Compound	Symmetry	System	Functional	Remark	Result	observed
orthorhombic Ba5SrTi4O14	Amm2	at 1.5 GPa	r2SCAN	doubtful	directionally averaged hole effective mass (harmonic mean) 1.418 m₀	-
tetragonal Zr2WAg	P4/mmm	-	MACE-MPA-0 (machine-learned potential)	-	G_Hill 34.91 GPa; E_Hill 94.94 GPa; elastic stiffness coefficient c11 189.8 GPa; elastic stiffness coefficient c12 106.8 GPa; elastic stiffness coefficient c13 92.41 GPa; elastic stiffness coefficient c33 111.0 GPa	-
FeCu3	I4/mmm	on the lattice of FeIr3	PBEsol	-	elastic stiffness coefficient c12 61.66 GPa; elastic stiffness coefficient c13 55.05 GPa; elastic stiffness coefficient c33 88.63 GPa; elastic stiffness coefficient c44 50.19 GPa; highest spin magnetic moment among all atomic sites 2.991 μB; VRH Poisson's ratio 0.292	-
monoclinic C28H16N2	C2/c	+2.4% shear strain between [010] and [001]	r2SCAN+D3(BJ)	-	mean nearest-neighbor separation 1.162 Å; smallest first-neighbour distance of carbon 1.080 Å; longest C bond length in the first coordination shell 1.431 Å	-
trigonal Hf2WSi3C6	P3m1	-	PET-OMat-S (machine-learned potential)	-	softest optical mode frequency at q = 0 (negative if unstable) 34.95 cm⁻¹	-
rhombohedral KYIn2Cl6	R3	-	MACE-MPA-0 (machine-learned potential)	-	heat of formation -1.78 eV/atom	-
triclinic YBrClI	P-1	-0.5% uniaxial strain along [010]	HSE06+D3(BJ)	-	calculated band gap E_g 3.54 eV	-
tetragonal Mn3Pt4Cu	P4/mmm	-	HSE06	not the ground state; doubtful: it relaxed to a cell whose proportions differ from the given one's by over 8%	heat of formation -0.66 eV/atom	-
monoclinic CCl2OS	P21/c	-	rMS-RPBEl	-	calculated lowest direct bandgap 3.378 eV	-
trigonal Hf2SnSSe5	P3m1	-2% biaxial strain in the (0001) plane	HSE06+D3	-	calculated lowest direct bandgap 1.673 eV; directionally averaged hole effective mass (harmonic mean) 0.274 m₀; E(ε) − E(0) 9.846 meV per atom; mean in-plane stress σ_∥ (positive = tensile) -3.119 GPa	-
CsScMnCl6	P312	-	r2SCAN	doubtful	electron effective mass 4.11 m₀	-
hexagonal MgSc2HfO6	P-6m2	-	vdW-DF-cx	-	directionally averaged hole effective mass (harmonic mean) 1.117 m₀	-
cubic Nb2WMo	Fm-3m	-	HSEsol	-	volume 16.2 Å³ per atom	-
cubic LiFe3C	Pm-3m	-	PBEsol	without LO-TO splitting	ω_max(Γ) 730 cm⁻¹	-
Ni3Au2AgPb2	Amm2	-	r2SCAN	-	heat of formation 0.21 eV/atom	-
tetragonal Sn2FeTe2F2	P-4m2	-	r2SCAN	-	highest spin magnetic moment among all atomic sites 3.265 μB	-
tetragonal RhCu3	I4/mmm	+1.2% shear strain between [100] and [001]	SevenNet-0 (machine-learned potential)	-	E(ε) − E(0) 0.477 meV per atom; σ_shear 1.011 GPa	-
tetragonal oxygen	P42/mnm	at 4.5 GPa	HSE06+D3	-	c lattice constant 3.179 Å; density ρ 1.994 g/cm³	O2 (γ, cubic, Pm-3n) at ambient pressure: density 1.32 g/cm³ (48 K, X-ray)
CO2	Pbcn	-	GAM	doubtful: it includes the strain energy of another functional's geometry	heat of formation -1.31 eV/atom	-
rhombohedral CdMoF6	R-3	+1.6% biaxial strain in the (0001) plane, other dimensions held	HSE06	doubtful: it relaxed to a cell whose proportions differ from the given one's by over 8%	calculated band gap E_g 2.32 eV	-
monoclinic Na2ScAsSe2S2	P2/m	-	LDA	-	directionally averaged hole effective mass (harmonic mean) 0.366 m₀	-
tetragonal Sn2Cd2S3Te	P4mm	-	MACE-MPA-0 (machine-learned potential)	-	softest optical mode frequency at q = 0 (negative if unstable) -104.8 cm⁻¹	-
tetragonal Ru8Ag	I4/mmm	on the lattice of Ni8Ag	PBEsol	-	calculated band gap E_g 0.00 eV	-
monoclinic Sc4AgZn2Al	C2/m	C2/m order	BEEF-vdW	-	calculated band gap E_g 0.00 eV	-